Computed values

Calculations on BaMg4Ge2 [No. 136] with r²SCAN yield a nearest-neighbour bond length d(Mg–Ge) of 2.84 angstrom and a nearest-neighbour bond length d(Ba–Ge) of 3.48 angstrom. Calculations on ScCo2 [No. 227] with r²SCAN yield a shortest Co–Co distance of 2.44 angstrom and a nearest-neighbour bond length d(Sc–Co) of 2.86 angstrom. Calculations on C14H15BrN2O [No. 2] with r2SCAN+rVV10 yield a nearest-neighbour bond length d(C–H) of 1.08 angstrom, a nearest-neighbour bond length d(C–O) of 1.24 angstrom, a nearest-neighbour bond length d(C–N) of 1.35 angstrom, a shortest C–C distance of 1.38 angstrom and a nearest-neighbour bond length d(C–Br) of 1.86 angstrom. With r²SCAN, we obtain for Mn2S3 [No. 12] a nearest-neighbour bond length d(Mn–S) of 2.37 angstrom. With r2SCAN+rVV10, we obtain for NaYSn2Cl8 [No. 10] a nearest-neighbour bond length d(Y–Cl) of 2.62 angstrom, a nearest-neighbour bond length d(Sn–Cl) of 2.71 angstrom and a nearest-neighbour bond length d(Na–Cl) of 2.78 angstrom. With r2SCAN+rVV10, we obtain for C17H16OS [P-1] a nearest-neighbour bond length d(C–H) of 1.08 angstrom, a nearest-neighbour bond length d(C–O) of 1.22 angstrom, a shortest C–C distance of 1.39 angstrom and a nearest-neighbour bond length d(C–S) of 1.82 angstrom. With r2SCAN+rVV10, we obtain for Rb5I3Br2 [No. 12] a nearest-neighbour bond length d(Rb–Br) of 3.46 angstrom and a nearest-neighbour bond length d(Rb–I) of 3.59 angstrom. Calculations on FrTlS4 [P1] with r2SCAN+rVV10 yield a shortest S–S distance of 2.05 angstrom, a nearest-neighbour bond length d(Tl–S) of 2.92 angstrom and a nearest-neighbour bond length d(Fr–S) of 3.51 angstrom. Calculations on Y4AgIn3 [No. 123] with r²SCAN yield a nearest-neighbour bond length d(Y–Ag) of 3.13 angstrom and a nearest-neighbour bond length d(Y–In) of 3.25 angstrom. With r²SCAN, we obtain for TaCoNi2 [No. 59] a nearest-neighbour bond length d(Co–Ni) of 2.49 angstrom and a nearest-neighbour bond length d(Ta–Co) of 2.55 angstrom. Calculations on Ag3Sn4Se8 [C2/m] with r2SCAN+rVV10 yield a nearest-neighbour bond length d(Sn–Se) of 2.69 angstrom and a nearest-neighbour bond length d(Ag–Se) of 2.78 angstrom. Calculations on SrTiOsO6 [No. 5] with r²SCAN yield a nearest-neighbour bond length d(Os–O) of 1.83 angstrom, a nearest-neighbour bond length d(Ti–O) of 1.85 angstrom and a nearest-neighbour bond length d(Sr–O) of 2.49 angstrom. Calculations on BiF5 [No. 15] with r2SCAN+rVV10 yield a nearest-neighbour bond length d(Bi–F) of 1.96 angstrom. Calculations on TiNi12Al3 [P4/mmm] with r²SCAN yield a nearest-neighbour bond length d(Ni–Al) of 2.48 angstrom, a shortest Ni–Ni distance of 2.49 angstrom and a nearest-neighbour bond length d(Ti–Ni) of 2.51 angstrom. With r²SCAN, we obtain for MnPd4Sn [No. 12] a nearest-neighbour bond length d(Mn–Pd) of 2.75 angstrom and a nearest-neighbour bond length d(Pd–Sn) of 2.76 angstrom. With r²SCAN, we obtain for Sr10Pd [No. 12] a nearest-neighbour bond length d(Sr–Pd) of 3.01 angstrom and a shortest Sr–Sr distance of 4.26 angstrom.